Simulation summary

Q: What does r2SCAN meta-GGA give for intermetallic Dy<sub>4</sub>FeGa<sub>12</sub> in Im-3m?
A: The electric field gradient V<sub>zz</sub> at Fe is 0.00 ×10²¹ V/m².

Q: What does r2SCAN meta-GGA give for Li₄ZrIrO₆ in C2?
A: The electron effective mass is 8.30 mₑ.

Task: estimate the r2SCAN meta-GGA result for intermetallic Ca<sub>6</sub>Ir<sub>7</sub>Al<sub>16</sub> in Fm-3m.
Answer: number of electrons in occupied 5d states per Ir atom 8.3, centroid of the occupied Ir 5d PDOS (E<sub>F</sub> = 0) -2.98 eV, number of electrons in occupied 3p states per Al atom 2.3 and centroid of the occupied Al 3p PDOS (E<sub>F</sub> = 0) -3.64 eV

Task: estimate the r2SCAN+rVV10 result for LiPmTe2 in R-3m.
Answer: number of electrons in occupied 5d states per Pm atom 1.9, number of electrons in occupied 5s states per Te atom 1.7, normalized first moment of the occupied Te 5s projected density of states about the VBM -10.38 eV, number of electrons in occupied 5p states per Te atom 4.8 and normalized first moment of the occupied Te 5p projected density of states about the VBM -1.96 eV

Task: estimate the r2SCAN+rVV10 result for barium yttrium copper selenide (BaYCuSe<sub>3</sub>) in Cmcm.
Answer: atomic volume 25 Å³/atom

Task: estimate the r2SCAN+rVV10 result for HfTeSe in C2/m.
Answer: mean Hf Bader volume 13.9 Å³, mean Te Bader volume 39.2 Å³ and mean Se Bader volume 31.8 Å³

Q: What does r2SCAN meta-GGA give for intermetallic Nb<sub>4</sub>Ni<sub>5</sub>Sn<sub>5</sub> in I-4?
A: The band-gap shift per unit pressure is 0.7 meV/GPa, the computed hydrostatic deformation potential of the gap (dE_g/dlnV) is -0.09 eV, the computed direct band gap deformation potential ∂E<sub>g</sub>,dir/∂ln V is -0.37 eV and the incompressibility K is 138 GPa.

Task: estimate the r2SCAN+rVV10 result for La<sub>4</sub>GeSbN in Cmcm.
Answer: DOS at E<sub>F</sub> with SOC 0.55 per eV per atom

Q: What does r2SCAN meta-GGA give for Al<sub>2</sub>AgIr<sub>2</sub>CrTi<sub>2</sub> in P-4m2?
A: The number of electrons in occupied 3d states per Ti atom is 2.9, the centroid of the occupied Ti 3d PDOS (E<sub>F</sub> = 0) is -2.58 eV, the number of electrons in occupied 3d states per Cr atom is 5.2, the centroid of the occupied Cr 3d PDOS (E<sub>F</sub> = 0) is -2.19 eV, the number of electrons in occupied 5d states per Ir atom is 8.1 and the centroid of the occupied Ir 5d PDOS (E<sub>F</sub> = 0) is -3.59 eV.

Task: estimate the r2SCAN+rVV10 result for KSnAsTe3 in P21/m.
Answer: mean K Bader volume 23.4 Å³, mean Sn Bader volume 26.9 Å³, mean As Bader volume 20.1 Å³ and mean Te Bader volume 43.4 Å³

Task: estimate the r2SCAN+rVV10 result for Ca(NH3)2Cl2 in Imma.
Answer: mean Ca Bader volume 12.9 Å³, mean N Bader volume 18.4 Å³, mean H Bader volume 4.0 Å³ and mean Cl Bader volume 34.4 Å³

Task: estimate the r2SCAN meta-GGA result for copper tin sulfide (Cu<sub>5</sub>Sn<sub>2</sub>S<sub>7</sub>) in C2.
Answer: reflectance dip wavelength 460 nm and minimum reflectance of the dip 20 %

Q: What does r2SCAN+U give for strontium hafnium vanadium oxide (Sr<sub>3</sub>Hf<sub>2</sub>VO<sub>9</sub>) in C2/m?
A: The elastic stiffness C46 is -14.9 GPa.

Task: estimate the r2SCAN meta-GGA result for scandium germanide (ScGe) in Cmcm.
Answer: D(E<sub>F</sub>) 0.47 per eV per atom

Q: What does r2SCAN meta-GGA give for the 121Sb Mössbauer spectrum of Ti<sub>8</sub>Ge<sub>2</sub>Sb in C2/m?
A: The Sb isomer shift relative to InSb is 2.80 mm/s, the quadrupolar coupling constant at the Sb nucleus is 3.16 mm/s, the electric field gradient V<sub>zz</sub> at Sb is -7.21 ×10²¹ V/m² and the η<sub>Q</sub>(Sb) is 0.26.

Task: estimate the r2SCAN meta-GGA result for lanthanum nickel iridium germanide (LaNiIrGe<sub>2</sub>) in P4/nmm.
Answer: absolute value of the nuclear quadrupole coupling constant of nickel 7.13 MHz and highest nuclear quadrupole resonance frequency of nickel 3.57 MHz

Q: What does r2SCAN meta-GGA give for CaPtGa3 in I4mm?
A: The E<sub>form</sub> is -0.7 eV/atom.

Q: What does r2SCAN+rVV10 give for cesium lanthanum plutonium telluride (Cs<sub>3</sub>La<sub>2</sub>PuTe<sub>6</sub>) in C2/m?
A: The Pu-projected spin moment magnitude from a calculation with spin-orbit coupling is 4.80 μB and the net μ<sub>spin</sub> (SOC) is 4.87 μB per formula unit.

Task: estimate the r2SCAN meta-GGA result for sodium calcium plutonium sulfide (Na<sub>2</sub>Ca<sub>3</sub>PuS<sub>6</sub>) in C2/m.
Answer: magnetic moment per atom 0.3 μB per atom

Q: What does r2SCAN+rVV10 give for C<sub>5</sub>H<sub>6</sub>N<sub>2</sub> in P2<sub>1</sub>2<sub>1</sub>2<sub>1</sub>?
A: The mean C Bader volume is 9.9 Å³, the mean H Bader volume is 5.1 Å³ and the mean N Bader volume is 15.9 Å³.

Task: estimate the r2SCAN meta-GGA result for NiPd2Al3 in P4/mmm.
Answer: atomic volume 13 Å³/atom

Q: What does r2SCAN+rVV10 give for intermetallic UCdBi<sub>2</sub> in P4/mmm?
A: The ε<sub>2</sub>^inter(3 eV) is 15 and the ε<sub>2</sub>^inter(5 eV) is 8.3.

Q: What does r2SCAN meta-GGA give for intermetallic La<sub>2</sub>MgAl in Imm2?
A: The E<sub>form</sub> is -0.2 eV/atom.

Q: What does r2SCAN+rVV10 give for Tl3Bi3USe8 in R-3m?
A: The number of electrons in occupied 6s states per Tl atom is 1.9, the normalized first moment of the occupied Tl 6s projected density of states about the VBM is -4.67 eV, the number of electrons in occupied 6p states per Tl atom is 1.0, the number of electrons in occupied 6s states per Bi atom is 2.0, the normalized first moment of the occupied Bi 6s projected density of states about the VBM is -10.41 eV and the number of electrons in occupied 6p states per Bi atom is 2.3.